formula	symmetry	system	theory	remark	result
AgCuS	Pnma	(010) surface, 7.9 Å film	r2SCAN meta-GGA	-	surface energy σ 0.3 J/m²
LiAg3O2	Ibam	neutral Ag vacancy (8-fold site), 24-atom supercell, referenced to the pure elements	PBEsol+D3	doubtful: it includes the strain energy of another functional's geometry	formation enthalpy 1.4 eV
Ba2Sr3Ta2Nb2O15	P3m1	-	vdW-DF	doubtful: it includes the strain energy of another functional's geometry	formation energy -3.2 eV/atom
WMoTe4	Pm	-	LDA (VWN)	-	mean density of states in a window of roughly ±0.4 eV centred on E_F 0.338 states/eV per atom